Calculated properties

We ran HISS on a (11-20) slab of ScVO3 (scandium vanadium oxide) (R-3, no. 148) (10.3 Å slab) (remark: doubtful: this k-mesh is coarse for a metal) and found that its electron affinity χ is 3.15 eV.
We ran r²SCAN+D3(BJ) on a sheet of HfW2O8 (P-3m1) (3 layers) and found that its ionization potential is 9.37 eV.
We ran BEEF-vdW on ZrNiZn3 intermetallic (P-1, no. 2) and found that its average DOS within approximately ±0.4 eV of the Fermi level is 0.571 states/eV per atom.
When As incorporated on the P sublattice (As_P) in diphosphorus trisulfide (Pmn2_1, no. 31) (1 out of 16) is calculated with MACE-MPA-0+D3(BJ) (machine-learned potential) (remark: doubtful: it relaxed to a cell whose proportions differ from the given one's by over 8%), the energy of substitution is -0.01 eV.
We ran HSE06 on Te substituting for As in ZnSnPAs (I212121) (1 in 8) and found that its calculated largest Eg near the Fermi energy is 0.978 eV and its calculated gap between the highest occupied and lowest unoccupied levels is 0.000 eV.
We ran r²SCAN on a neutral Rh-on-Al antisite defect (Rh_Al) (next to 10 Al and 1 Ru) in RuRhAl12 intermetallic (Amm2, no. 38) (28-atom simulation cell) and found that its average DOS within approximately ±0.4 eV of the Fermi level is 0.272 states/eV per atom.
We ran HSE06 on Sb incorporated on the Se sublattice (Sb_Se) (next to 1 As and 1 Se) in arsenic pentaselenide (Fdd2, no. 43) (1 out of 20) (remark: doubtful: it includes the strain energy of another functional's geometry) and found that its energy of substitution is 1.09 eV.
We ran PBEsol on TaNa2CsSe2S2 (Fmm2, no. 42) and found that its mass per unit volume is 4.077 g cm⁻³, its mean NN distance is 2.584 Å, its a is 9.898 Å, its b-axis length is 10.86 Å, its unit-cell edge length c is 8.819 Å and its mean nearest-neighbor distance dNN(S) is 2.261 Å.